Calculated properties

Al<sub>4</sub>FeY<sub>2</sub>Ge<sub>2</sub> [#139] was studied in r2SCAN+SOC, where its magnetic anisotropy ΔE equals 0.028 meV per magnetic atom.